{"formula": "stannite Cu₂MnGeSe₄", "case": "neutral lithium in an interstitial position, 32-atom cell, chemical potentials of the pure elements", "xc": "MACE-MPA-0 (machine-learned potential)", "formation energy [eV]": -1.0}
{"formula": "Hf₆CuGa₂", "sg": "P6̄2m", "case": "neutral gallium vacancy, 27-atom cell, chemical potentials of the pure elements", "xc": "r²SCAN", "formation energy [eV]": 3.4}
{"formula": "Mg9In2Al", "sg": "P4/mmm", "case": "neutral Mg vacancy (site 1 of 4), 48-atom cell, from the pure elements", "xc": "PET-OMAD-S (machine-learned potential)", "formation energy [eV]": 0.7}
{"formula": "Ti6CoGa2", "sg": "P-62m", "case": "neutral H interstitial, 27-atom cell, from the pure elements", "xc": "vdW-DF3-opt1", "remark": "doubtful: it includes the strain energy of another functional's geometry", "formation energy [eV]": -0.8}
{"formula": "Co₂PtNi₂Al₃", "sg": "Cmmm", "case": "neutral nickel-on-platinum antisite, 32-atom cell, chemical potentials of the pure elements", "xc": "mBEEF", "remark": "doubtful: it includes the strain energy of another functional's geometry", "formation energy [eV]": 0.5}
{"formula": "CoCuSn₂", "sg": "P6̄m2", "case": "neutral tin vacancy (next to 6 Co), 32-atom cell, chemical potentials of the pure elements", "xc": "r²SCAN", "formation energy [eV]": 3.2}
{"formula": "K₂TaNbO₆", "sg": "Cm", "case": "neutral potassium vacancy (site 1 of 2), 30-atom cell, chemical potentials of the pure elements", "xc": "HSE", "remark": "doubtful: it includes the strain energy of another functional's geometry", "formation energy [eV]": 5.3}
{"formula": "In5AlAs6", "sg": "R3", "case": "neutral Al-on-In antisite (site 1 of 3), 24-atom cell, from the pure elements", "xc": "r²SCAN+rVV10", "formation energy [eV]": -0.5}
{"formula": "Ba3Ir4In4", "sg": "I-42m", "case": "neutral Ir-on-In antisite, 33-atom cell, from the pure elements", "xc": "r²SCAN", "formation energy [eV]": 1.0}
{"formula": "PtAu₁₅", "sg": "P6̄m2", "case": "neutral gold vacancy (site 1 of 5), supercell size: 32 atoms, chemical potential limit: Pt-rich", "xc": "r²SCAN", "formation energy [eV]": 0.3}
{"formula": "La₂NiIn₁₀", "sg": "I4/mmm", "case": "neutral lanthanum vacancy, 26-atom cell, chemical potentials of the pure elements", "xc": "r²SCAN", "remark": "doubtful", "formation energy [eV]": 2.2}
{"formula": "Al2S2Se", "sg": "I41md", "case": "neutral S vacancy, 40-atom cell, from the pure elements", "xc": "GGA-PBEsol", "formation energy [eV]": 3.4}
{"formula": "La₂Rh₄ZnGa₃", "sg": "P4̄m2", "case": "neutral gallium vacancy (4-fold site), 30-atom cell, chemical potentials of the pure elements", "xc": "SevenNet-l3i5 (machine-learned potential)", "formation energy [eV]": 1.7}
{"formula": "BaTiRhP2", "sg": "I-4m2", "case": "neutral Ti vacancy, 25-atom cell, from the pure elements", "xc": "vdW-DF-C09", "remark": "doubtful: it includes the strain energy of another functional's geometry", "formation energy [eV]": 3.2}
{"formula": "Pd₃AuBi₂Sb₆", "sg": "R3̄", "case": "neutral bismuth-on-gold antisite, 48-atom cell, chemical potentials of the pure elements", "xc": "SevenNet-0 (machine-learned potential)", "formation energy [eV]": 0.5}
{"formula": "Zr₂Ta₂WC₅", "sg": "C2/m", "case": "neutral zirconium vacancy, 30-atom cell, chemical potentials of the pure elements", "xc": "GGA-PBEsol", "remark": "doubtful: it relaxed to a cell whose proportions differ from the given one's by over 8%", "formation energy [eV]": 6.0}
{"formula": "UCoAs2", "sg": "P4/nmm", "case": "neutral N interstitial, 32-atom cell, from the pure elements", "xc": "MACE-MPA-0 (machine-learned potential)", "formation energy [eV]": 0.6}
{"formula": "Ga₈NP₇", "sg": "R3", "case": "neutral phosphorus vacancy (site 3 of 3), 32-atom cell, chemical potentials of the pure elements", "xc": "r²SCAN", "formation energy [eV]": 1.8}
{"formula": "Y2Ni2Te", "sg": "P-6m2", "case": "neutral Ni vacancy (site 1 of 2), 35-atom cell, from the pure elements", "xc": "GGA-PBEsol", "formation energy [eV]": 1.0}
{"formula": "TaNbP2", "sg": "C2", "case": "neutral Ta vacancy (site 2 of 2), 36-atom cell, from the pure elements", "xc": "r²SCAN+D3(BJ)-ATM", "remark": "doubtful", "formation energy [eV]": 4.8}
{"formula": "Pt₂Pd₈Bi", "sg": "P1̄", "case": "neutral palladium vacancy (site 3 of 4), 33-atom cell, chemical potentials of the pure elements", "xc": "MS-PBEl", "remark": "doubtful: it includes the strain energy of another functional's geometry", "formation energy [eV]": 0.9}
{"formula": "BaIn4Sb2", "sg": "C2/m", "case": "neutral In vacancy (6-fold site), 28-atom cell, from the pure elements", "xc": "PET-OMAD-S (machine-learned potential)", "formation energy [eV]": 0.6}
{"formula": "HfWC", "sg": "P31m", "case": "neutral W interstitial, 27-atom cell, from the pure elements", "xc": "vdW-DF3-opt1", "remark": "doubtful: it includes the strain energy of another functional's geometry", "formation energy [eV]": 6.4}
{"formula": "Mg5Sc6Al", "sg": "Cmmm", "case": "neutral H interstitial, 36-atom cell, from the pure elements", "xc": "MS-PBEl", "remark": "doubtful: it includes the strain energy of another functional's geometry", "formation energy [eV]": -0.4}